PBE predicts that Zr10Al3P3 (P-62m) has an E_form of -0.8 eV/atom.
rev-vdW-DF2 predicts that Sr2ZrSnO6 (Amm2) (remark: doubtful: it includes the strain energy of another functional's geometry) has an E_form of -3.0 eV/atom.
LDA gives Ga3AlPSb3 (P3m1) (remark: doubtful: it includes the strain energy of another functional's geometry) an E_form of -0.1 eV/atom.
PBE predicts that Co2NiSi6 (P-3m1) (remark: doubtful: it includes the strain energy of another functional's geometry) has an E_form of -0.4 eV/atom.
SevenNet-0 (machine-learned potential) predicts that TiWCoAl3 (Amm2) (remark: doubtful: it relaxed to a cell whose proportions differ from the given one's by over 8%) has an E_form of -0.4 eV/atom.
LDA gives CdGeSb2Te5 (P3m1) (remark: doubtful: it includes the strain energy of another functional's geometry) an E_form of -0.1 eV/atom.
MACE-MPA-0 (machine-learned potential) gives Ta2CrSi6 (C222) an E_form of -0.4 eV/atom.
MACE-MPA-0 (machine-learned potential) predicts that Hf2Ir3Pt3B2 (P4mm) has an E_form of -0.6 eV/atom.
r2SCAN+SOC gives Si5C4Ge (R3m) (remark: doubtful: it includes the strain energy of another functional's geometry) an E_form of 0.0 eV/atom.
PBE gives CaPbZr2O6 (I-42m) (remark: doubtful: it includes the strain energy of another functional's geometry) an E_form of -2.9 eV/atom.
PBEsol predicts that full-Heusler LiPd2Ge has an E_form of -0.6 eV/atom.
PET-OMat-S (machine-learned potential) predicts that MgHgCd3S5 (R3m) has an E_form of -0.7 eV/atom.